1. tetragonal Na2KCsSe2 (#115): PBEsol+D3 (remark: doubtful: the cell and its end members may not have kept one structure) ΔH_mix relative to KNaSe (F-43m) and CsNaSe (F-43m) 7.892 meV per atom